CuAl2-type chromium diantimonide (space group I4/mcm), (101) surface plane, 8.5 Å slab by r2SCAN (remark: doubtful: it includes the strain energy of another functional's geometry) => specific surface energy 0.45 J/m2
TiPdGe (space group P-62m), (10-10) surface, 9.5 Å film by PBE => calculated band gap Eg 0.00 eV
titanium nickel silicide Ti5Ni3Si8 (space group Pm) by PBEsol => E_f -0.64 eV/atom
Ta3CN2 (space group Amm2), (010) surface plane, 18.5 Å slab by PBE => density of states within about 0.2 eV of the Fermi energy 0.344 states/eV per atom
Nb3Co3Ge2Si (space group P-62m) by PBE (remark: doubtful: it includes the strain energy of another functional's geometry) => E_f -0.43 eV/atom
In5P3Bi2 (space group I-4m2), (100) surface plane, 4.4 Å slab by revPBE (remark: doubtful: it includes the strain energy of another functional's geometry) => specific surface energy 0.23 J/m2
alpha-molybdenum trichloride, sheet, 2-layer by HSE06@PBE => magnetic moment 0.25 μB/atom
LuNi2B2C (space group I4/mmm), (100) surface, 5.1 Å film by PBE => density of states within about 0.2 eV of the Fermi energy 0.522 states/eV per atom